Calculated properties

We ran r2SCAN+rVV10 on monoclinic Ge₃O₅ (P2₁/c) and found that its mean atomic volume is 11 Å³/atom.